[r2SCAN+rVV10] Cs2MgGeTe2Se2 (C2/c), (100) surface (remark: a learned potential puts a cut that couldn't be used 0.08 J/m² lower): electron affinity Eea calculated with a semilocal XC functional = 3.12 eV, semi-local DFT ionization potential (IP) = 4.90 eV